r2SCAN predicts that a free-standing wire, 0.78 nm across and running along [110], of Al3Sc (space group Pm-3m) (16 atoms per unit cell, composition Al12Sc4) has a share of the bulk's bonds lost in the ideal cut (bonds of up to 3.47 Å) of 33 % and a share of undercoordinated atoms in the ideal cut of 88 %.
rev-vdW-DF2//r2SCAN+rVV10 predicts that the reaction F* + H* → HF(g) (recombinative desorption) at neighbouring atoms of two dimers in one row (Ge-F and Ge-H) on otherwise H-saturated Si(001)(2×1) (A = 2.36 nm² per surface cell) (remark: r2SCAN+rVV10 missed its lab check on barriers; a state with two lone dangling bonds may have a lower, spin-polarized form) has an activation barrier of 1.63 eV, a reverse barrier (from the adsorbed products) of 0.18 eV and an overall barrier (largest rise from any state to a later one, desorption included) of 1.89 eV.
scalar-relativistic PBE0 predicts that an isolated pair of neutral La and Au atoms (lowest electronic state found, classical scattering by the repulsive part of the potential, by centre-of-mass energy) (remark: not checked against measurements) has a momentum-transfer cross section (at 100 eV) of 5.68 Å², a momentum-transfer cross section (at 300 eV) of 3.82 Å², a momentum-transfer cross section (at 1000 eV) of 2.28 Å² and a momentum-transfer cross section (at 3000 eV) of 1.29 Å².
transition-state theory on optB88-vdW//r2SCAN+rVV10 predicts that benzoic acid adsorbed on methylated amorphous SiO2 (a model of SiOCH), with 2.8 Si-CH3 and 1.4 OH per nm² (1.45 nm² cell, gas at 10 Pa) (remark: not checked against measurements; one patch of a glass that a learned potential made; the slab may have a lower form) has a log10 of the equilibrium fractional coverage by the intact molecule, ignoring reactions (250 °C) of -4.6.